BaPt<sub>5</sub> [#191], point defect Zn<sub>Pt</sub> (6-fold site), 6.67% Zn | DFT-PBE | cell parameter a 5.615 Å | cell length c 4.330 Å | average bond length at the dopant site (6 nearest neighbors) 2.693 Å | change in average atomic volume -0.203 %
NiSnBr6 [R3] | rev-vdW-DF2 | cell parameter a 6.513 Å | cell length c 18.47 Å | crystal density 4.823 g/cm³ | average nearest-neighbor distance ⟨d<sub>NN</sub>⟩ 2.555 Å | average interlayer distance d 6.155 Å
Au2In2SnSb [Pmm2], Pb substituting for In (site 1 of 4), 1 in 8 | DFT-PBEsol | cell parameter a 4.676 Å | cell parameter along the b axis 4.712 Å | cell length c 13.41 Å | average bond length at the dopant site (10 nearest neighbors) 3.198 Å | change in average atomic volume 1.124 %
Ga3AlPAs3 [P1], Si substituting for Al, 1 in 4 | DFT-PBE | cell parameter a 4.016 Å | cell parameter along the b axis 6.978 Å | cell length c 6.975 Å | average bond length at the dopant site (4 nearest neighbors) 2.386 Å | change in average atomic volume 0.464 %
CrCS [#31] | DFT-PBEsol | cell parameter a 2.889 Å | cell parameter along the b axis 5.219 Å | cell length c 4.272 Å | crystal density 4.954 g/cm³ | average nearest-neighbor distance ⟨d<sub>NN</sub>⟩ 1.801 Å | shortest interatomic contact 1.719 Å
HfNbN<sub>2</sub> [#187], point defect O<sub>N</sub>, 1 in 18 | DFT-PBEsol | cell parameter a 3.018 Å | cell length c 5.511 Å | average bond length at the dopant site (6 nearest neighbors) 2.260 Å | change in average atomic volume 0.145 %
Pt<sub>2</sub>Ge [#157], point defect Sb<sub>Ge</sub> (site 2 of 2), 1 in 9 | DFT-PBE | cell parameter a 6.928 Å | cell length c 3.521 Å | average bond length at the dopant site (9 nearest neighbors) 2.720 Å | change in average atomic volume 2.604 %
B1 cadmium monoxide | DFT-PBEsol | cell parameter a 4.703 Å; vs experiment: a = 4.7 Å
Li<sub>4</sub>RhH<sub>4</sub> [#87] | DFT-PBEsol | cell parameter a 6.224 Å | cell length c 4.020 Å; vs experiment: a = 6.338, c = 4.113 Å (tetragonal, single crystal, single-crystal X-ray diffraction)
α-disodium molybdate, point defect W<sub>Mo</sub>, 1 in 4 | DFT-r2SCAN | cell parameter a 9.073 Å | average bond length at the dopant site (4 nearest neighbors) 1.784 Å | change in average atomic volume 0.182 %
ordered Sn<sub>0.375</sub>Si<sub>0.625</sub> [#160], point defect In<sub>Sn</sub> (site 1 of 3), 1 in 12 | DFT-PBE | cell parameter a 4.174 Å | cell length c 41.25 Å | average bond length at the dopant site (4 nearest neighbors) 2.634 Å | change in average atomic volume -0.083 %
ordered Ga<sub>0.5</sub>Al<sub>0.5</sub>P<sub>0.5</sub>Sb<sub>0.5</sub> [#160], point defect Ge<sub>P</sub>, 1 in 7 | DFT-PBEsol | cell parameter a 4.077 Å | cell length c 20.48 Å | average bond length at the dopant site (4 nearest neighbors) 2.459 Å | change in average atomic volume 0.350 %
In<sub>2</sub>NAs [#156] | DFT-PBE | cell parameter a 3.947 Å | cell length c 13.13 Å
ordered Mg<sub>0.5</sub>Zn<sub>0.5</sub>Se [#160] | DFT-PBE | cell parameter a 4.143 Å | cell length c 20.37 Å
In [I4/mmm], Ga substituting for In, 3.7% Ga | DFT-PBE | cell parameter a 3.445 Å | cell length c 4.571 Å | average bond length at the dopant site (12 nearest neighbors) 3.337 Å | change in average atomic volume -0.961 %
MgZn<sub>2</sub>O<sub>3</sub> [#156] | DFT-PBEsol | cell parameter a 3.256 Å | cell length c 15.49 Å